{"formula": "SnHf3O8", "sg": "No. 215", "xc": "optB88-vdW", "volume [Å³ per atom]": 11.1}
{"formula": "PbSi4C3Ge2", "sg": "No. 160", "xc": "rev-vdW-DF2", "volume [Å³ per atom]": 15.3}
{"formula": "ZrSnPb2O6", "sg": "No. 225", "xc": "GGA-PBE", "volume [Å³ per atom]": 14.3}
{"formula": "Pb2Mo", "sg": "No. 180", "xc": "MACE-MPA-0 (machine-learned potential)", "volume [Å³ per atom]": 22.6}